Crystal; Symmetry; System; Method; Remark; Result
adsorbed CHCHCCHCHC on Pt(111); -; -; r2SCAN+rVV10//rev-vdW-DF2; the same calculation in rev-vdW-DF2 missed its lab check; ΔE_form (ref. CH4(g) and H2(g)) 6.70 eV
Fe_Ga defect near the interface between amorphous Al2O3 and the amorphous InGa3Zn2O8 beneath it; -; 0.4 Å into the amorphous InGa3Zn2O8 from interface 1, at a site bonded to 4 O, Fermi level at the VBM of amorphous InGa3Zn2O8, against bcc Fe and α-Ga; DFT (r2SCAN); "one site in one model; includes a wider rearrangement of the stack; not converged with the cell's size; an unsure charge correction; not checked against measurements"; "formation energy (q = +3) -1.28 eV; formation energy (q = +2) -0.93 eV; formation energy (q = +1) -0.12 eV"
oxygen vacancy in amorphous mixed In–La oxide, metal ratio In:La = 5:1; -; mean over 7 sites with 3 In + 1 La around the O site, Fermi level at the conduction band minimum, against ½O2; hybrid DFT (HSE06); "a learned potential made the glass; not checked against measurements"; defect formation energy, q = +2 3.04 eV
NH2NH adsorbed on Mo(110) precovered with 5.3 I per nm²; -; 1.12 nm² cell; optB88-vdW//rev-vdW-DF2; the same calculation in rev-vdW-DF2 missed its lab check on clean surfaces; "ΔE_form (ref. NH3(g) and H2(g)) 0.17 eV; E_ads − E_ads(clean surface), positive if weaker 0.57 eV"
extra H atom at an interstitial site near the amorphous La2O3/amorphous SiO2 interface; -; 5.5 Å into the amorphous La2O3 from interface 1, bonded to 1 La + 1 O at charge +2, bonded to 4 La at charge -1, Fermi level at the VBM of amorphous La2O3, against H2 molecules; hybrid DFT (HSE06); "one site in one model; not checked against measurements"; formation energy (q = +2) -3.61 eV
CH2CH(CH2)NC(CH2)NC(CH2)CH2 on the Ni/Si-terminated NiSi(010) surface (b < a < c setting); -; -; rev-vdW-DF2; this method missed its lab check; formation energy E_f with respect to gaseous CH4, NH3 and H2 6.22 eV
interstitial H atom close to the interface of amorphous SiO2 with single-layer MoS2; -; 0.4 Å into the monolayer MoS2 from interface 1, bonded to 1 O at charge +1, bonded to 1 S at charge -1, Fermi level at the VBM of monolayer MoS2, against H2 molecules; HSE06+D3(BJ); "one site in one model; not checked against measurements"; "formation energy (q = 0) 1.49 eV; formation energy (q = -1) 3.26 eV"
Ru(Me-amd)(CO) adsorbed on Al/Ru-terminated RuAl(110); -; Me-amd: N,N'-dimethylacetamidinate; rev-vdW-DF2; this method missed its lab check; reaction energy of formation from solid ruthenium and the gases CH4, NH3, H2O and H2 4.79 eV
AlH2Cp adsorbed on Al/Cu-terminated η2-CuAl(001) (axes b < c < a); -; -; rev-vdW-DF2; this method missed its lab check; "formation energy (against AlH2Cp(g)) -2.15 eV; formation energy referenced to solid Al and gas-phase CH4 and H2 4.43 eV"
CH3CH adsorbed on Si/Ti-terminated C54-TiSi2(131) (axes a < b < c); -; -; optB88-vdW//rev-vdW-DF2; the same calculation in rev-vdW-DF2 missed its lab check; ΔE_form (ref. CH4(g) and H2(g)) 0.79 eV
oxygen vacancy in 3:1:2 amorphous In-Sn-Zn oxide (In:Sn:Zn cation ratio); -; mean over sites, Fermi level at the conduction band minimum, against ½O2; DFT (r2SCAN); "a learned potential made the glass; not checked against measurements"; defect formation energy, q = +2 2.03 eV
atomic C adsorbed on Ir(211) precovered with 5.5 O per nm²; -; 1.09 nm² cell; optB88-vdW//rev-vdW-DF2; the same calculation in rev-vdW-DF2 missed its lab check on clean surfaces; "ΔE_form (ref. CH4(g) and H2(g)) 1.58 eV; E_ads − E_ads(clean surface), positive if weaker 0.26 eV"
an O vacancy near the interface of SiO2 on Si(110); -; 2.4 Å into the amorphous SiO2 from interface 1, at a site bonded to 2 Si, Fermi level at the VBM of Si, against O2 molecules; hybrid DFT (HSE06); "one site in one model; not checked against measurements"; "formation energy (q = +1) 7.79 eV; formation energy (q = 0) 5.51 eV"
SiBrN(CH3)2 adsorbed on Si-terminated HfSi(210) (axes b < c < a); -; -; RPBE//rev-vdW-DF2; the same calculation in rev-vdW-DF2 missed its lab check; E_form relative to CH4, NH3, SiH4, HBr and H2 gases 0.89 eV
hydrogen interstitial near the interface between orthorhombic Hf0.5Zr0.5O2(100) and amorphous Al2O3; -; 0.9 Å into the orthorhombic Hf0.5Zr0.5O2 from interface 2, bonded to 1 O at charge +1, bonded to 1 Al + 1 Hf + 1 Zr at charge -1, Fermi level at the VBM of orthorhombic Hf0.5Zr0.5O2, against H2 molecules; hybrid DFT (HSE06); "one site in one model; not checked against measurements"; "formation energy (q = +1) -2.74 eV; formation energy (q = -1) 4.73 eV"
RhSi; Pnma; neutral Rh vacancy; optB86b-vdW on r2SCAN geometries; not checked against measurements; formation energy referenced to bulk Rh 2.73 eV